First-principles data

We ran DFT (r2SCAN) on rhombohedral La3Ru2 (space group R-3c, no. 167) and found that its density of states within about 0.4 eV of the Fermi level is 0.598 states/eV per atom.

When a substitutional Se impurity at the N site (SeN) (site 2 of 2) in orthorhombic magnesium silicon nitride (6.25% Se doping) is calculated with DFT (PBEsol), the net spin moment of the cell is 1 μB and the largest spin moment on one atom is 0.079 μB.

When hexagonal Sc3Ru2PdIn3 (space group P-62m, no. 189) is calculated with PET-OMAD-S (machine-learned potential), the bulk modulus is 116 GPa.

When a hexagonal LiBaP(11-20) slab (space group P-6m2, no. 187) (t_film = 17.5 Å) is calculated with HISS, the electron affinity is 1.74 eV.

When orthorhombic LiCeSn2 (space group Cmcm, no. 63) is calculated with DFT (PBEsol), the formation energy is -0.51 eV per atom.

When cubic CsRbLiCdF6 (space group F-43m, no. 216) is calculated with DFT (PBEsol), the bulk modulus is 41 GPa.

When a trigonal MgAcReO6(11-20) slab (space group P312, no. 149) (t_film = 7.9 Å) is calculated with TASK, the electron affinity is 4.88 eV.

We ran DFT (PBEsol) on a substitutional Au impurity at the Ni site (AuNi) in monoclinic HNiOCl (space group Cm, no. 8) (on 1 of 9 sublattice sites) (remark: doubtful) and found that its net spin moment of the cell is 17 μB.

When tetragonal Ca3ZrPd4 (space group P4/mmm, no. 123) is calculated with r2SCAN+SOC, the density of states within about 0.4 eV of the Fermi level is 0.467 states/eV per atom.

When the (100) surface of Cs2TiBr5I (space group I4mm) (7.7 Å film) is calculated with DFT (LDA), the electron affinity is 4.97 eV.

When the (100) surface of ZrCu2Si2 (space group I4/mmm) (9.3 Å film) is calculated with DFT (r2SCAN), the surface energy is 1.85 J/m².

When orthorhombic Cu2Zn3 (space group Fdd2, no. 43) is calculated with vdW-DF-cx, the density of states within about 0.2 eV of the Fermi level is 0.228 states/eV per atom.

We ran TM on a neutral Al vacancy (site 3 of 3) in In2GaAl3Sb6 (space group P1) (36-atom cell) and found that its calculated widest gap near the Fermi level is 0.541 eV and its calculated gap between filled and empty levels is 0.000 eV.

When a neutral Rb vacancy in RbAsO2 (space group Pbcm) (32-atom cell, from the pure elements) is calculated with DFT (r2SCAN), the formation energy is 4.45 eV.

When a tetragonal Au6CuIn2(001) slab (space group P42/mnm, no. 136) (t_film = 8.0 Å) is calculated with HISS, the calculated band gap is 0.00 eV.

We ran DFT (LDA) on rhombohedral Cd3Hg2STe4 (space group R3m, no. 160) (remark: doubtful: it includes the strain energy of another functional's geometry) and found that its formation energy is -0.29 eV per atom.

When a tetragonal CaTaGe(101) slab (space group P4/nmm, no. 129) (t_film = 7.2 Å) is calculated with hybrid DFT (HSE06), the work function is 2.25 eV.

We ran DFT (PBEsol) on a neutral Ag-on-Si antisite in La2Ag2SiSn (space group P3m1) (24-atom cell) and found that its mean outward shift of the defect site's first shell of neighbours is 0.095 Å and its largest shift of a host atom is 0.934 Å.

When Ni substituting for Nb (7-fold site) in Nb5Se4 (space group I4/m) (1 in 15) is calculated with r2SCAN+rVV10, the density of states within about 0.4 eV of the Fermi level is 0.470 states/eV per atom.

When a monoclinic AgIn2Te3I(010) slab (space group Cm, no. 8) (t_film = 11.1 Å) is calculated with hybrid DFT (HSE06) (remark: doubtful: it includes the strain energy of another functional's geometry), the surface energy is 0.32 J/m².

We ran HISS on the (101) surface of V8Sn (space group I4/mmm) (11.5 Å film) and found that its work function is 3.59 eV.

We ran DFT (LDA) on a tetragonal YMn2B2(100) slab (space group I4/mmm, no. 139) (t_film = 6.9 Å) and found that its magnetic moment is 0.67 μB per atom.

When neutral antisite As on the Sb sublattice (AsSb) in tetragonal GaAl4As3Sb2 (space group I-4m2, no. 119) (30-atom simulation cell) is calculated with DFT (r2SCAN), the calculated widest gap near the Fermi level is 1.310 eV and the calculated gap between filled and empty levels is 1.310 eV.

When rhombohedral LaZnAsN (space group R3m, no. 160) is calculated with mBEEF, the calculated band gap is 0.00 eV.

We ran TM on a neutral Au vacancy defect (VAu) (site 2 of 3) in tetragonal Au6Si (space group P4/mmm, no. 123) (28-atom simulation cell) and found that its density of states within about 0.4 eV of the Fermi level is 0.330 states/eV per atom.

When orthorhombic Mg3ZrAu2 (space group Pmc21, no. 26) is calculated with DFT (PBEsol), the elastic Debye temperature is 230.0 K.

When a substitutional Li impurity at the Nb site (LiNb) in 1T-niobium(IV) sulfide (on 1 of 9 sublattice sites) is calculated with optB88-vdW (remark: doubtful: it includes the strain energy of another functional's geometry), the substitution energy is 1.23 eV.

We ran hybrid DFT (HSE06) on Cu substituting for Mg in Mg2AuZn3 (space group R-3m) (1 in 8) (remark: doubtful) and found that its density of states within about 0.4 eV of the Fermi level is 0.190 states/eV per atom.

We ran vdW-DF3-opt1 on Al substituting for In in CuInBrI3 (space group P1) (1 in 5) (remark: doubtful: it includes the strain energy of another functional's geometry) and found that its substitution energy is -0.91 eV.

We ran hybrid DFT (HSE06) on a neutral Te vacancy defect (VTe) (site 1 of 5) in trigonal Hg2Zn4SeTe5 (space group P3m1, no. 156) (36-atom simulation cell) and found that its calculated widest gap near the Fermi level is 1.075 eV and its calculated gap between filled and empty levels is 1.075 eV.

We ran PET-OMat-S (machine-learned potential) on monoclinic CaMg5AlGa (space group C2/c, no. 15) and found that its formation energy is -0.12 eV per atom.

When tetragonal CaRh2GaGe (space group I4mm, no. 107) is calculated with hybrid DFT (HSE06), the density of states within about 0.4 eV of the Fermi level is 0.319 states/eV per atom.